{"formula": "aqueous [MoOCl(OH)2(H2O)2]", "case": "distorted octahedral, doublet", "xc": "ωB97M-V/SMD//B3LYP-D4 with no outer waters", "integrated spin density on Mo": 0.98}